[r2SCAN+rVV10] sulvanite Cu3NbTe4 (P-43m, cubic): incompressibility = 38 GPa
[DFT-r2SCAN] HfGaGe (Cmcm): incompressibility = 118 GPa
[DFT-r2SCAN] half-Heusler ScAuSn (F-43m): incompressibility = 101 GPa
[DFT-r2SCAN] PrAlO3 (R-3c): incompressibility = 206 GPa